Computed values

| Formula | System | Method | Remark | Result |
|---|---|---|---|---|
| Al substituting for Ni at the coincidence interface of NiAl(110) with bcc Ta(110) | area per antisite 0.70 nm², commensurate at 2:3 surface cells, twist angle of 0°, in-plane strains of 0.1% and 0.1% in Ta | r²SCAN | not checked against measurements; an idealized interface, with no sites tried inside the Ta; the conductor would break within itself first | free-surface segregation energy from a substitutional site in bulk NiAl (negative if bound) (antisite atom on the Ta fracture surface) -0.59 eV |
| Al-site P at the commensurate NiAl(110)/TaN(0001) heterointerface, with TaN in the WC structure type and Ta-terminated | area per solute 1.51 nm², supercell with 13:20 surface cells, rotation angle 16.1°, in-plane strains in TaN of 1.5% and -0.6% | r²SCAN | not checked against measurements; an idealized interface, with no sites tried inside the TaN; the host has moments that may be an artifact; the conductor would break within itself first | segregation energy at the TaN fracture surface relative to substitutional solute in bulk NiAl (negative if favourable) -1.25 eV |
| S substituting for Ni at the metastable form of the coincidence interface of NiAl(110) with N-terminated wurtzite AlN(000-1) | area per solute 0.93 nm², supercell with 8:11 surface cells, rotation angle 12.4°, in-plane strains in AlN of 3.7% and -2.7% | r²SCAN | not checked against measurements; an idealized interface, with no sites tried inside the AlN; the clean interface may be only metastable; a lower, rearranged form isn't counted; the conductor would break within itself first; the fracture surfaces are metastable | substitutional-solute segregation energy to the NiAl fracture surface from bulk NiAl (negative for favorable segregation) -4.74 eV |
| NiAl(110)/O-terminated α-quartz SiO2(0001) coincidence interface with Ti substituted on Ni sites | area per solute 1.74 nm², supercell with 15:8 surface cells, rotation angle 30°, in-plane strains in SiO2 of 2.9% and 0.8% | r²SCAN | not checked against measurements; an idealized interface, with no sites tried inside the SiO2; the partner has distorted; the conductor would break within itself first; the fracture surfaces are metastable; the bare oxygen-rich face may have a lower form | substitutional-solute segregation energy to the NiAl fracture surface from bulk NiAl (negative for favorable segregation) -2.86 eV |